{"formula": "Ir(C2H4)(acac)(ads) → Ir(C2H4)(ads) + acac(ads) on Ir(100)", "case": "acac: acetylacetonate", "xc": "r²SCAN+rVV10//rev-vdW-DF2", "remark": "the same calculation in rev-vdW-DF2 missed its lab check; the saddle is mainly another motion than the bond's breaking", "forward activation barrier from the adsorbed reactant [eV]": 0.28}
{"formula": "*CHCHO → *C2H2 + *O over Rh(100)", "xc": "rev-vdW-DF2", "remark": "this method missed its lab check", "forward activation barrier from the adsorbed reactant [eV]": 1.11}
{"formula": "the reaction Ni(iPr-dad)2* → Ni(iPr-dad)* + iPr-dad* on Al/Ni-terminated NiAl(110) precovered with 1.8 CH3CH(CH2)CH3 per nm²", "case": "1.64 nm² cell, iPr-dad: 1,4-diisopropyl-1,4-diazabutadiene", "xc": "rev-vdW-DF2", "remark": "this method missed its lab check on clean surfaces' barriers; DFT didn't follow the whole path", "forward activation barrier from the adsorbed reactant [eV]": 0.93}
{"formula": "reaction Ru(dmbd)(CO)3* → Ru(dmbd)(CO)2* + CO* on Ru(10-15) precovered with 11.8 H per nm²", "case": "1.69 nm² cell, dmbd: 2,3-dimethylbutadiene", "xc": "RPBE//rev-vdW-DF2", "remark": "an adsorbed state may be short-lived; it may split as it lands; the reactant is unbound in this method, so this means little", "forward activation barrier from the adsorbed reactant [eV]": 0.06}
{"formula": "adsorbed SiFCH3 splitting into adsorbed CH3 and SiF on tetragonal MoSi2(110) with Mo/Si termination", "xc": "rev-vdW-DF2", "remark": "this method missed its lab check", "forward activation barrier from the adsorbed reactant [eV]": 0.69}
{"formula": "H abstraction from HCOOH* to give COOH* and H* on Mo(321) bearing 1.2 PhEt per nm²", "case": "1.67 nm² cell, PhEt: ethylbenzene", "xc": "r²SCAN+rVV10//rev-vdW-DF2", "remark": "the same calculation in rev-vdW-DF2 missed its lab check on clean surfaces' barriers", "forward activation barrier from the adsorbed reactant [eV]": 0.39, "reverse reaction barrier with respect to separately adsorbed products [eV]": 1.08}